SiGe [F-43m], recoiling Si atom, bonded to 4 Ge, 144-atom cell at 0 K, kicked along [1 1 0.17], 28° from pointing at a bonded neighbour, on a line that passes 0.5 Å from the Si atom 3.9 Å ahead by r2SCAN molecular dynamics (remark: not checked against measurements; may depend on the cell's size, as an interstitial ended nearer an image of its vacancy; from the kinematics of one head-on collision with a free atom) => minimum Xe ion energy to give the threshold recoil (for any lasting damage) 37.2 eV, minimum electron energy to give the threshold recoil (for any lasting damage) 226 keV